First-principles data

Calculations on a P-for-N substitution (PN) in β-Si3N4 (charge +1, spin 1/2, on the N site with 3 Si at a mean 1.73 Å, about C3h symmetry, nucleus: N with 3 Si at 1.76 Å, 2.78 Å from the atom with the most spin, mean of 2 alike) with r2SCAN on HSE06 geometries (remark: this charge is never the stable one; in a test radical the isotropic part was over 25% off the all-electron value) yield an isotropic part of the nitrogen-14 hyperfine tensor of 20.1 MHz and a dipolar hyperfine coupling T of ¹⁴N (A∥ = A_iso + 2T) of 6.40 MHz.
With DD-PBE0, we obtain for molecular O2 trapped interstitially in an amorphous In/Ga/Zn oxide, In:Ga:Zn = 3:1:1 (at a site beside a void where it rests at charge 0 as a triplet O2 molecule, with O bonded to no metal, and O bonded to no metal, Fermi level at the conduction band minimum, against O2 gas) (remark: a learned potential made the glass; not checked against measurements, and a related check on crystals missed; without dispersion; one site in one model; includes a lasting rearrangement of the glass) a charged-state formation energy (q = 0) of 0.74 eV and a charged-state formation energy (q = -1) of 0.12 eV.
Calculations on the gas-phase dissociation GaI3 → GaI2 + I with PBE0-D3(BJ)//ωB97X-D3(BJ) (remark: not checked against measurements) yield a bond dissociation energy at 0 K of 2.77 eV.
Calculations on gaseous FeCpCl(CO)2 (name: dicarbonylchloro(cyclopentadienyl)iron) with ωB97X-D3(BJ) yield a vibrational zero-point energy of 2.862 eV.
Calculations on the gas-phase dissociative electron attachment e⁻ + SiMe(OSiH3) → SiMe⁻ + SiH3O with B2GP-PLYP-D3(BJ)//ωB97X-D3(BJ) (remark: not checked against measurements) yield a thermodynamic energy threshold E_thr at 0 K of 4.69 eV.
Calculations on Co on free-standing 1L h-BN with an H-passivated single-ring hexavacancy, one H on each of its 6 edge atoms with rev-vdW-DF2 on r2SCAN+rVV10 geometries (remark: the same calculation in r2SCAN+rVV10 missed its lab check) yield an E_bind at the most favourable binding site, free-atom reference, positive when bound of 0.73 eV, a saddle-point energy for permeation relative to the free atom of -0.83 eV, an energy at the most stable site relative to an adatom on the pristine sheet of -0.17 eV and an energy at the through-sheet saddle point with respect to an adatom on the defect-free sheet of -0.27 eV.
With DFT (r2SCAN), we obtain for interstitial H in amorphous InGaZnO4 (cooled at 270 K/ps) (charge +1, as a hydroxyl whose O is bonded to Ga at 1.93 Å, Zn at 2.00 Å, Ga at 2.29 Å, with the next O 2.73 Å from H) (remark: a learned potential made the glass; this method's wavenumbers just missed their lab check) an O-H stretching vibration wavenumber without anharmonic correction of 3728 cm⁻¹, an O–H bond length of 0.968 Å and a H Bader charge of 0.60 e.
Calculations on a pair of neutral Ga and As atoms in vacuum (lowest electronic state found, relative to the separate atoms) with scalar-relativistic MP2 (remark: not checked against measurements) yield a pair interaction energy at an interatomic distance of 1.2 Å of 39.30 eV, a pair interaction energy at an interatomic distance of 1.3 Å of 24.54 eV, a pair interaction energy at an interatomic distance of 1.4 Å of 15.02 eV, a pair interaction energy at an interatomic distance of 1.5 Å of 8.792 eV, a pair interaction energy at an interatomic distance of 1.6 Å of 4.730 eV and a pair interaction energy at an interatomic distance of 1.8 Å of 0.503 eV.
Calculations on a pair of neutral Xe and La atoms in vacuum (lowest electronic state found, relative to the separate atoms) with scalar-relativistic LDA (remark: not checked against measurements) yield a pair interaction energy at an interatomic distance of 0.35 Å of 10713.7 eV, a pair interaction energy at an interatomic distance of 0.4 Å of 7390.0 eV, a pair interaction energy at an interatomic distance of 0.45 Å of 5275.4 eV, a pair interaction energy at an interatomic distance of 0.5 Å of 3798.4 eV, a pair interaction energy at an interatomic distance of 0.6 Å of 2073.7 eV and a pair interaction energy at an interatomic distance of 0.7 Å of 1259.3 eV.
With ωB97M-V//PBE0-D3(BJ), we obtain for the gas-phase reaction TiCl2(NMe2)2 → TiCl(NMe2)2 + Cl a BDE_298 of 425.7 kJ mol⁻¹, a reaction free energy at 298 K and 1 bar of 384 kJ mol⁻¹, a reaction free energy at 500 K and 1 bar of 356 kJ mol⁻¹ and a reaction free energy at 700 K and 1 bar of 328 kJ mol⁻¹.
Calculations on the dissociation of adsorbed CH3C(CH2)CH3 into adsorbed CH3C(CH)CH3 and H on Ru(10-15) with r2SCAN+rVV10//rev-vdW-DF2 (remark: the same calculation in rev-vdW-DF2 missed its lab check) yield a transition-state energy relative to the adsorbed reactant of 0.60 eV and a transition-state energy relative to the gas-phase reactant of -1.50 eV.
Calculations on the reactant complex of the gas-phase protolysis MoO2Cl2 + CH3CH(CH3)OH → MoO2(CH3CH(CH3)O)Cl + HCl (singlet) with r2SCAN-D4//ωB97X-D3(BJ) (remark: not checked against measurements) yield a 298 K enthalpy referenced to the isolated reactants of -48.3 kJ mol⁻¹.
Calculations on the reaction SiH2F* → SiH2* + F* on Rh(211) with harmonic transition-state theory on RPBE//rev-vdW-DF2 (remark: only an estimate, as no saddle converged) yield a log10 of the site-normalized backward rate constant in s⁻¹ at unit coverages, 300 °C of 7.2.
With r2SCAN + Boltzmann transport with a constant mean free path, we obtain for the Zr-Pb-Sn compound Zr5Pb3Sn [P6_3/mcm] (r2SCAN structure) (remark: not checked against measurements) a transverse orbital magnetoresistance Δρ/ρ at Bλ = 100 T nm (averaged over three axes) of 4.7 %, a transverse orbital magnetoresistance Δρ/ρ at Bλ = 1000 T nm (averaged over three axes) of 88 %, an orbital magnetoresistance with field parallel to current (average of three axes, B times mean free path = 100 T nm) of 2.0 % and an orbital magnetoresistance with field parallel to current (average of three axes, B times mean free path = 1000 T nm) of 25 %.
Calculations on Hf2Pt3 [I4/mmm] (r2SCAN structure) with DFT (r2SCAN) (remark: the lattice has imaginary phonons at 295 K in one or more functionals) yield an a-axis ρ₀λ figure of merit in the constant-mean-free-path approximation of 11.7 ×10⁻¹⁶ Ω m², a c-axis ρ₀λ figure of merit in the constant-mean-free-path approximation of 18.5 ×10⁻¹⁶ Ω m² and a resistivity-mean free path product ρλ in the constant-λ approximation (from the orientationally averaged conductivity) of 13.3 ×10⁻¹⁶ Ω m².
With hybrid DFT (HSE06), we obtain for Cu at a substitutional site (CuC) in diamond (C) (net spin 3 μB at charge 0 and 2 μB at charge -1) (remark: such values missed their lab check) a free-to-bound emission linewidth at 0 K (electron capture in charge state 0) of 0.20 eV and a PL band width W(0 K) for hole capture by the -1 state of 0.23 eV.